Computed values

Ni2SSe (P-6m2, No. 187) by r²SCAN -> average volume per atom 14.2 Å^3/atom
Sc2GaN3 (I4/mmm, No. 139) by PBEsol -> mh* (harmonic average over directions) 0.338 m_e